Simulation summary

Calculations on Ba4SbCl5 in Immm with r²SCAN (remark: doubtful) yield a hole effective mass mh* harmonically averaged over directions of 0.708 m_e. Calculations on cubic AlTe in #225 with GGA-PBEsol (remark: without LO-TO splitting) yield a top zone-centre optical mode of 151 cm⁻¹. Calculations on IrO2 in P42/mnm (+3.38% shear strain between [100] and [001]) with MACE-MPA-0 (machine-learned potential) yield a minimum optical phonon frequency ω_min at the Γ point (imaginary modes negative) of 131.4 cm⁻¹. With GGA-PBEsol, we obtain for rhombohedral HfBi2CaO6 in #146 (-1.2% (0001) biaxial strain) (remark: without LO-TO splitting) a top zone-centre optical mode of 649 cm⁻¹. With HSE, we obtain for La2Zr2O5Se2 in I4/mmm (at 6 GPa) a minimum optical phonon frequency ω_min at the Γ point (imaginary modes negative) of 50.11 cm⁻¹. Calculations on tetragonal Pb2ZnCdAs4 in #82 (using the CdZnPb2Sb4 cell parameters) with r2SCAN+SOC yield an average DOS within approximately ±0.2 eV of the Fermi level of 0.097 states/eV per atom. Calculations on hexagonal VSe in #194 (-1.6% (0001) biaxial strain) with GGA-PBEsol (remark: not the ground state) yield a minimum optical phonon frequency ω_min at the Γ point (imaginary modes negative) of 162.6 cm⁻¹. With r²SCAN, we obtain for EuPd2Pt2Ag in Imm2 (remark: without LO-TO splitting) a top zone-centre optical mode of 261 cm⁻¹.